First-principles data

In experiments on unstrained SiC (6H, P63mc), the band gap is 2.9 eV (300 K, indirect).
Task: estimate the HSE06 result for 27H-SiC ((0001) plane strained biaxially by +1%, remaining dimensions unchanged).
Answer: calculated bandgap 2.83 eV

Task: estimate the HSE06 result for Si5Ge6C (No. 6) (under an applied pressure of 6 GPa).
Answer: calculated bandgap 0.00 eV

Task: estimate the vdW-DF3-opt2 result for Ta3NbO10 (Cm) (+1.6% biaxial strain in the (001) plane, other dimensions held).
Answer: calculated bandgap 1.87 eV

Q: What does HSE06 give for VRh3 (No. 221)?
A: The calculated bandgap is 0.00 eV.